Computed values

compound; symmetry; case; method; remark; result
Sn(iPr)(NMe2)3 adsorbed on α-cristobalite SiO2(101) with 4.9 single silanols per nm²; -; not dissociated, surface concentration 0.61E14 cm-2; ωB97M-V//r²SCAN+rVV10; "the same calculation in r2SCAN+rVV10 missed its lab check; at best metastable, as a reacted form is lower in r2SCAN+rVV10"; adsorption energy (negative if bound) -1.06 eV
Hf0.5Zr0.5O2:Er (Pca2₁, 12.5% cation-site substitution, 3.12% of O sites vacant for charge balance); -; fully relaxed (zero stress), one Hf14Zr14Er4O62 SQS realization, single ferroelectric domain, Voigt axes 1 ∥ long lattice vector and 3 ∥ P counted from fluorite; HSE06; not checked against measurements; "elastic constant C11 318 GPa; elastic constant C22 387 GPa; elastic constant C33 391 GPa; elastic constant C23 131 GPa; elastic constant C13 102 GPa; elastic constant C12 133 GPa"
tetragonal GeHfTe; P4/nmm, tetragonal; r2SCAN-optimized geometry; PBEsol + Boltzmann transport with a constant mean free path; not checked against measurements; "transverse orbital magnetoresistance Δρ/ρ (averaged over three axes, with field times mean free path at 100 T nm) 3.2 %; transverse orbital magnetoresistance Δρ/ρ (averaged over three axes, with field times mean free path at 1000 T nm) 100 %; longitudinal orbital magnetoresistance Δρ/ρ (averaged over three axes, with field times mean free path at 100 T nm) 2.9 %; longitudinal orbital magnetoresistance Δρ/ρ (averaged over three axes, with field times mean free path at 1000 T nm) 63 %"
P solute at the (11-21)[1-100] symmetrical tilt grain boundary in hcp Ru; -; Ru substitutional site, 1.9 Å off the boundary plane, 1 solute/0.84 nm²; r²SCAN; this method missed its lab check; segregation energy from a substitutional site in bulk Ru (negative if bound) -0.86 eV
OH-terminated m-ZrO2(-111) (4.5 bridging OH nm⁻²); -; "N atom (in C6H18N3Zr; bonded to 2 C and Zr) of the adsorbed product of the step O-H* + Zr(NMe2)4 → O-Zr(NMe2)3* + HNMe2, adsorbed at a surface density of 0.75 × 10¹⁴ per cm²"; r²SCAN ΔSCF on r²SCAN+rVV10 geometries; "its lab check passed, but had no case like this; the product may have lower forms"; core-level N 1s binding energy (from the vacuum level of the adsorbate-free surface, calibrated to one measured line) 402.27 eV
reaction BC* → B* + C* on Al-terminated γ-TiAl(110); -; -; RPBE//rev-vdW-DF2; -; activation barrier from the adsorbed reactant 1.34 eV
XeF2 on 4H-SiC(0001) terminated by one OH group per surface Si atom; -; not dissociated, surface concentration 1.02E14 cm-2; ωB97M-V//r²SCAN+rVV10; "not checked against measurements; an idealized termination"; adsorption energy (negative if bound) -0.35 eV
GaN (wurtzite), Sr content 12.5% and Sn content 12.5% of cation sites; -; 0 GPa, Ga36Sr6Sn6N48 quasirandom supercell, single configuration; LDA; not checked against measurements; "lattice constant a 3.291 Å; lattice constant c 5.305 Å"
H–I bond cleavage in adsorbed HI, leaving H* and I*, on TaSi2(10-12) with Si termination; -; -; optB88-vdW//rev-vdW-DF2; "not checked against measurements; the surface itself rearranges"; reaction energy (each species adsorbed separately) -1.62 eV
F on O's site in amorphous In-Ga-Zn oxide (In:Ga:Zn = 1:1:2); -; at an O site originally bonded to Zn at 1.97 Å, In at 2.12 Å, In at 2.17 Å, In at 2.30 Å; r²SCAN; "a learned potential made the glass; not checked against measurements; one site in one model; includes a lasting rearrangement of the glass"; transition level below conduction band (+1/-1) -0.37 eV
aluminum nitride; -; substitutional gallium on the aluminum site (Ga_Al), N_defect = 1E+20 cm-3, zero defect charge; HSE06 (partly with r²SCAN force constants) + T-matrix and Boltzmann transport; the same calculation in r2SCAN missed its lab check; "mean phonon-defect scattering rate (2 THz) 0.37 ns⁻¹; mean phonon-defect scattering rate (3 THz) 2.7 ns⁻¹; mean phonon-defect scattering rate (4 THz) 16 ns⁻¹; mean phonon-defect scattering rate (6 THz) 190 ns⁻¹; mean phonon-defect scattering rate (8 THz) 61 ns⁻¹; mean phonon-defect scattering rate (12 THz) 57 ns⁻¹"
bare amorphous InGaZnO4; -; "O atom (in HO2; bonded to H and O, and to Zn of the surface) of reacted H2O2 (split into HO2 (on Zn) and H (on O)), coverage 0.86 per nm²"; PBEsol ΔSCF on r²SCAN+rVV10 geometries; "not checked against measurements; one small patch, and a learned potential made the glass; other products may be lower; less sure, as electrons probably drifted into a level that the hole pulls down"; core-level O 1s binding-energy shift (relative to O bonded to H and O in gaseous H2O2) -0.89 eV
bare Co(0001); -; "surface Co atom (bonded to H and 9 Co; level with the adsorbate-free surface's top heavy atom; one of 3 alike) beside reacted SiH2I2 (split into SiH (on Co), H (on Co) and 2 × I (on Co)), coverage 1.19 per nm²"; RPBE ΔSCF on r²SCAN+rVV10 geometries; "its lab check passed, but had no case like this; its calibration, in a metal, may not carry over; other products may be lower; about the mean of a spin-split line"; core-level Co 2p3/2 binding energy (from the Fermi level, calibrated to one measured line) 778.13 eV
formation of cyclo[CCCH2CCHCHCHCH]* and H* from cyclo[CCH2CCHCHCHCHCH]* on the Si termination of PtSi(011) (lattice constants b < a < c); -; -; r²SCAN+rVV10//rev-vdW-DF2; the same calculation in rev-vdW-DF2 missed its lab check; activation barrier from the adsorbed reactant 1.27 eV
gaseous Nb(NMe2); -; name: (dimethylamido)niobium; B2GP-PLYP-D3(BJ)//ωB97X-D3(BJ); the triplet is spin-contaminated, so the true gap may differ much; electronic energy of the triplet relative to the quintet 0.40 eV
formation of Br⁺ and MnOBr by cleavage of the rearranged molecular ion MnOBr2⁺ in the gas phase; -; -; ωB97M-V//ωB97X-D3(BJ); "not checked against measurements; spin-contaminated"; dissociation energy at 0 K 4.04 eV